First-principles data

Calculations on Sc₃Al₅O₁₂ (Ia3̄d, no. 230) with r²SCAN yield a r2SCAN gap without the coupling of 4.53 eV.
With r²SCAN, we obtain for K₅PdAuO₂ (P4/mmm, no. 123) a r2SCAN gap without the coupling of 0.23 eV.
Calculations on ZnICl (Cmmm, no. 65) with r²SCAN yield a r2SCAN gap without the coupling of 3.59 eV.
With r²SCAN, we obtain for C₂₆H₃₄N₂O₄ (P1, no. 1) a r2SCAN gap without the coupling of 4.70 eV.
Calculations on Cs₂CeAg₂S₄ (C2/m, no. 12) with r²SCAN yield a r2SCAN gap without the coupling of 0.59 eV.
With r²SCAN, we obtain for Na4ThW4O16 (I41/a) a r2SCAN gap without the coupling of 5.11 eV.
With r²SCAN, we obtain for Sr₃H₅At (Cmcm, no. 63) a r2SCAN gap without the coupling of 2.86 eV.
Calculations on C₂H₈Cl₆CuNZr (P2₁/c, no. 14) with r²SCAN yield a r2SCAN gap without the coupling of 2.41 eV.
Calculations on C₁₃H₉NO₄ (P1̄, no. 2) with r²SCAN yield a r2SCAN gap without the coupling of 1.06 eV.
Calculations on KSnBi (P63mc) with r²SCAN yield a r2SCAN gap without the coupling of 0.12 eV.
Calculations on Li₂Mg₂TeO₆ (C2/m, no. 12) with r²SCAN yield a r2SCAN gap without the coupling of 3.95 eV.
Calculations on KCaBO₃ (C2/m, no. 12) with r²SCAN yield a r2SCAN gap without the coupling of 3.69 eV.